First-principles data

Q: What does vdW-DF-C09 give for the (100) surface of LaCoPO (P4/nmm) (9.7 Å film)?
A: The density of states within about 0.2 eV of the Fermi level is 0.299 states/eV per atom and the largest spin moment on one atom is 0.001 μB.

Task: estimate the optB88-vdW result for a thin film exposing the (100) face of Sc₃SiN (about 9 Å thick (on the ordered crystal's own axes), with Lu for the outermost Sc).
Answer: density of states within about 0.2 eV of the Fermi level 0.871 states/eV per atom

Task: estimate the r²SCAN result for the (10-10) surface of Hf6ZnSn2 (P-62m) (6.6 Å film).
Answer: density of states within about 0.2 eV of the Fermi level 1.295 states/eV per atom

Task: estimate the HSE12s result for the face-centered cubic platinum(311) surface (3.5 Å film).
Answer: density of states within about 0.2 eV of the Fermi level 1.086 states/eV per atom

Q: What does r²SCAN give for Ba2FeBiO6 (Fm-3m) (remark: not the ground state)?
A: The density of states within about 0.2 eV of the Fermi level is 0.086 states/eV per atom, the spin polarisation near the Fermi level is 56.40 % and the largest spin moment on one atom is 2.833 μB.

Task: estimate the r²SCAN result for the intermetallic Au₃Cu₂In(010) surface (Cmmm, No. 65) (12.9 Å film).
Answer: density of states within about 0.2 eV of the Fermi level 0.298 states/eV per atom

Q: What does DFT-LDA give for a sheet of TiSbSe4 (C2/m) (1 layer)?
A: The density of states within about 0.2 eV of the Fermi level is 0.414 states/eV per atom.

Task: estimate the r²SCAN result for a thin film exposing the (001) face of zirconium manganese germanide ZrMnGe (about 14 Å thick (on the ordered crystal's own axes)).
Answer: density of states within about 0.2 eV of the Fermi level 0.615 states/eV per atom, spin polarisation near the Fermi level -15.63 % and largest spin moment on one atom 2.735 μB

Task: estimate the HSE03 result for the intermetallic Zr₂InAl(110) surface (Pmmm, No. 47) (10.0 Å film).
Answer: density of states within about 0.2 eV of the Fermi level 0.704 states/eV per atom

Task: estimate the r2SCAN+SOC result for the intermetallic Sc₅AuAl₄(101) surface (P4/mmm, No. 123) (9.9 Å film).
Answer: density of states within about 0.2 eV of the Fermi level 0.715 states/eV per atom

Q: What does vdW-DF3-opt2 give for the (110) surface of RhNiZn2 (Fm-3m) (6.2 Å film)?
A: The density of states within about 0.2 eV of the Fermi level is 0.625 states/eV per atom.

Q: What does GGA-PBEsol give for a thin film exposing the (100) face of intermetallic Co₃PtNi₂ (about 11 Å thick (on the ordered crystal's own axes), with Fe for the outermost Ni)?
A: The density of states within about 0.2 eV of the Fermi level is 1.197 states/eV per atom, the spin polarisation near the Fermi level is -68.42 % and the largest spin moment on one atom is 2.905 μB.